Simulation summary

ordered ZrMo0.5W0.5Te8 in I422 | SevenNet-l3i5 (machine-learned potential) | shear modulus (Hill average) 9.27 GPa | Young's modulus (Hill average) 24.15 GPa | highest zone-centre vibration of the computed cell 158.6 cm⁻¹ | energy of mixing from ZrWTe8 and ZrMoTe8 in the P422 structure -0.977 meV/atom